## orthorhombic CoTaGe [Pnma]
r²SCAN results
density ρ: 12.56 g/cm^3
crystal binding energy relative to isolated atoms: 5.88 eV/atom
density of states at the Fermi energy: 0.22 per eV per atom

## tetragonal Cu2USi2 [I4/mmm]
GGA-PBE results
density ρ: 8.87 g/cm^3
E_compound − E_competing phases: -91 meV per atom
crystal binding energy relative to isolated atoms: 4.81 eV/atom
density of states at the Fermi energy: 1.19 per eV per atom